Calculations on C at a vacancy trap on the N sublattice of TiAlN$_{2}$ (space group I4$_{1}$/amd, #141) (C in a N vacancy surrounded by 3 Al and 3 Ti, vacancy creation included, C supplied by CH$_{4}$ decomposition to H$_{2}$, removed N to pure N) with r²SCAN+rVV10 on rescaled r²SCAN geometries (remark: not checked against measurements) yield a solution energy (without zero-point energy) of 3.46 eV and a solution energy (with zero-point energy from r2SCAN) of 2.92 eV.
With RPBE on r²SCAN geometries, we obtain for Sb on Al's site in CuAl2 (space group I4/mcm) (rich limits set by the pure elements or spontaneous vacancies, ignoring other compounds) (remark: not checked against measurements) a solution energy (Cu-rich, Sb from bulk Sb) of 0.49 eV and a solution energy (Al-rich, Sb from bulk Sb) of 0.71 eV.
Calculations on O at a vacancy trap on the P sublattice of MoP (space group P-6m2, #187) (O coordinated by 3 Mo, vacancy formation energy included, O referenced to O$_{2}$ gas and removed P to elemental P) with PBEsol on rescaled r²SCAN geometries (remark: not checked against measurements) yield a solution energy (without zero-point energy) of 0.81 eV and a solution energy (with zero-point energy from r2SCAN) of 0.83 eV.
With r²SCAN+rVV10 on rescaled r²SCAN geometries, we obtain for interstitial B in Ta2N (space group P-31m) (most stable site, B taken from B2H6 with release of H2) (remark: not checked against measurements; the lowest interstitial has a host atom off its site, which may take a high barrier to reach; in the undisturbed crystal it would dissolve less, bind to vacancies more strongly and perhaps move faster) a solution energy (without zero-point energy) of 0.14 eV and a solution energy (with zero-point energy from r2SCAN) of -0.17 eV.
Calculations on an extra Ag atom in organosilicate glass (SiCOH) with one methyl group to three Si (charge +1, Fermi level at mid-gap, mean over cells' lowest sites) with DD-PBE0 on r²SCAN geometries (remark: not checked against measurements; the glass is a bond-switching model) yield a solution energy (against a free Ag atom) of -1.15 eV.
With DFT-r2SCAN, we obtain for an extra Be atom in organosilicate glass (SiCOH) with two methyl groups to three Si (charge +1, Fermi level at mid-gap, mean over cells' lowest sites) (remark: not checked against measurements; the glass is a bond-switching model) a solution energy (against bulk Be) of 2.02 eV and a solution energy (against a free Be atom) of -1.78 eV.
With DFT-r2SCAN, we obtain for Si-site Ti (TiSi) in Ni$_{3}$Si (space group Pm-3m, #221) (remark: not checked against measurements) a solution energy (against bulk Ti and bulk Si) of 0.14 eV.
Calculations on Al-site Ni (NiAl) in Mo$_{3}$Al (space group Pm-3n, #223) with optB86b-vdW on r²SCAN geometries (remark: not checked against measurements) yield a solution energy (against bulk Ni and bulk Al) of 1.07 eV.
Calculations on one W atom dissolved in the fluorosilicate dielectric (SiOF) with 7% F (q = 0, ensemble mean over amorphous models, lowest-energy site in each) with r²SCAN+rVV10 on r²SCAN geometries (remark: not checked against measurements; the glass is a bond-switching model) yield a solution energy (against bulk W) of 6.06 eV and a solution energy (against a free W atom) of -2.29 eV.
With optB86b-vdW on r²SCAN geometries, we obtain for Sc on Al's site in AuAl2 (space group Fm-3m) (rich limits set by the pure elements or spontaneous vacancies, ignoring other compounds) (remark: not checked against measurements) a solution energy (Au-rich, Sc from bulk Sc) of -0.82 eV and a solution energy (Al-rich, Sc from bulk Sc) of -0.16 eV.
Calculations on C at a vacancy trap site in W (space group Pm-3n, #223) (the lowest of the inequivalent W sites, C next to 6 W, including the vacancy's formation, C taken from diamond) with RPBE on rescaled r²SCAN geometries (remark: not checked against measurements) yield a solution energy (without zero-point energy) of 3.59 eV.
With DD-PBE0 on r²SCAN geometries, we obtain for Rh_i in amorphous GeSe (q = +1, E$_{F}$ = E$_{g}$/2 above the VBM, average of the lowest-energy sites of all cells) (remark: not checked against measurements; a learned potential made the glass) a solution energy (against a free Rh atom) of -6.01 eV.
Calculations on Pd at an interstitial site ($\mathrm{Pd_{i}}$) in Ta (space group P4$_{2}$/mnm, #136) with RPBE on r²SCAN geometries (remark: not checked against measurements) yield a solution energy (against bulk Pd) of 2.44 eV.
With PBEsol on rescaled r²SCAN geometries, we obtain for C at an interstitial site ($\mathrm{C_{i}}$) in Re (space group P6$_{3}$/mmc, #194) (lowest-energy site, C coordinated by 6 Re, relative to C in diamond) (remark: the same calculation in r2SCAN missed its lab check on heats of solution) a solution energy (without zero-point energy) of 0.19 eV.
With DFT-r2SCAN, we obtain for Ru-site Li (LiRu) in RuSi (space group Pm-3m, #221) (remark: not checked against measurements) a solution energy (against bulk Li and bulk Ru) of 1.79 eV.
With RPBE on r²SCAN geometries, we obtain for vanadium interstitial in amorphous Ru$_{72}$B$_{28}$ (seeded in the largest open-volume sites and relaxed, site-averaged) (remark: not checked against measurements; a learned potential made the glass) a solution energy (against bulk V) of -0.50 eV and a solution energy at the easiest hop's saddle (against bulk V) of 1.07 eV.
Calculations on Co_i in amorphous Zr$_{2}$Al$_{2}$O$_{7}$ (q = 0, ensemble mean over amorphous models, lowest-energy site in each) with PBEsol on r²SCAN geometries (remark: not checked against measurements; a learned potential made the glass; charge or spin leaves the guest in some cells; this method may prefer other sites) yield a solution energy (against bulk Co) of 2.72 eV and a solution energy (against a free Co atom) of -3.10 eV.
With RPBE on r²SCAN geometries, we obtain for Ru at an interstitial site ($\mathrm{Ru_{i}}$) in Ta$_{5}$N$_{6}$ (space group P6$_{3}$/mcm, #193) (remark: not checked against measurements) a solution energy (against bulk Ru) of 4.45 eV.
With DFT-r2SCAN, we obtain for Si-site Na (NaSi) in Pd$_{2}$Si (space group P-62m, #189) (energetically preferred site among the inequivalent ones) (remark: not checked against measurements) a solution energy (against bulk Na and bulk Si) of 1.73 eV.
With optB86b-vdW on r²SCAN geometries, we obtain for Ti-site Ge (GeTi) in TiB$_{2}$ (space group P6/mmm, #191) (remark: not checked against measurements; may not be converged with the cell's size) a solution energy (against bulk Ge and bulk Ti) of 7.10 eV.
With RPBE on rescaled r²SCAN geometries, we obtain for O at a vacancy trap on the B sublattice of HfB$_{2}$ (space group P6/mmm, #191) (O coordinated by 1 B, vacancy formation energy included, O referenced to gas-phase O$_{2}$ and removed B to elemental B) (remark: not checked against measurements) a solution energy (without zero-point energy) of 2.15 eV and a solution energy (with zero-point energy from r2SCAN) of 2.19 eV.
With DFT-r2SCAN, we obtain for Ir-site Ge (GeIr) in IrSi (space group Pnma, #62) (chemical-potential range limited by precipitation of the pure elements or by vacancies forming spontaneously, without other compounds as competing phases) (remark: not checked against measurements) a solution energy (Ir-rich, Ge from bulk Ge) of 2.19 eV and a solution energy (Si-rich, Ge from bulk Ge) of 0.73 eV.
With HSE06 on r²SCAN geometries, we obtain for an extra Co atom in amorphous SiO2 of ordinary density, built by bond switching (charge +2, Fermi level at mid-gap, mean over cells' lowest sites) (remark: not checked against measurements; the glass is a bond-switching model) a solution energy (against a free Co atom) of -0.98 eV.
Calculations on C-site Sn (SnC) in TaC (space group Fm-3m, #225) (chemical-potential range limited by precipitation of the pure elements or by vacancies forming spontaneously, without other compounds as competing phases) with PBEsol on r²SCAN geometries (remark: not checked against measurements) yield a solution energy (Ta-rich, Sn from bulk Sn) of 7.92 eV and a solution energy (C-rich, Sn from bulk Sn) of 8.35 eV.
With DFT-r2SCAN, we obtain for Cu on Rh's site in RhSi (space group Pnma) (rich limits set by the pure elements or spontaneous vacancies, ignoring other compounds) (remark: not checked against measurements) a solution energy (Rh-rich, Cu from bulk Cu) of 1.66 eV and a solution energy (Si-rich, Cu from bulk Cu) of -0.03 eV.
With DFT-r2SCAN, we obtain for Ag_i in amorphous Si$_{2}$N$_{2}$O (q = -1, E$_{F}$ = E$_{g}$/2 above the VBM, average of the lowest-energy sites of all cells) (remark: not checked against measurements; a learned potential made the glass; the guest binds to a flaw of the glass in some cells) a solution energy (against bulk Ag) of 2.10 eV and a solution energy (against a free Ag atom) of -0.78 eV.
Calculations on S at a vacancy trap on the W sublattice of WSi$_{2}$ (space group I4/mmm, #139) (S coordinated by 5 Si, vacancy formation energy included, S referenced to S$_{2}$ gas and removed W to elemental W) with PBEsol on rescaled r²SCAN geometries (remark: not checked against measurements; vacancy energies converge slowly with the cell's size in this crystal) yield a solution energy (without zero-point energy) of 3.96 eV and a solution energy (with zero-point energy from r2SCAN) of 3.99 eV.
With DFT-r2SCAN, we obtain for Ru-site Li (LiRu) in Ru$_{2}$Al$_{3}$ (space group I4/mmm, #139) (remark: not checked against measurements) a solution energy (against bulk Li and bulk Ru) of 1.59 eV.
With optB86b-vdW on r²SCAN geometries, we obtain for Ti-site Ag (AgTi) in TiSi$_{2}$ (space group Cmcm, #63) (remark: not checked against measurements) a solution energy (against bulk Ag and bulk Ti) of 4.43 eV.
Calculations on Al-site Pd (PdAl) in Ta$_{2}$AlC (space group P6$_{3}$/mmc, #194) with DFT-r2SCAN (remark: not checked against measurements) yield a solution energy (against bulk Pd and bulk Al) of 0.27 eV.
Calculations on Ti-site Hf (HfTi) in Ti$_{2}$CN (space group I4$_{1}$/amd, #141) (ordered phase of the alloy) with PBEsol on r²SCAN geometries (remark: not checked against measurements) yield a solution energy (against bulk Hf and bulk Ti) of 0.34 eV.
Calculations on Ti-site Mn (MnTi) in TiSi (space group Pnma, #62) (chemical-potential range limited by precipitation of the pure elements or by vacancies forming spontaneously, without other compounds as competing phases) with RPBE on r²SCAN geometries (remark: not checked against measurements) yield a solution energy (Ti-rich, Mn from bulk Mn) of 1.61 eV and a solution energy (Si-rich, Mn from bulk Mn) of 0.13 eV.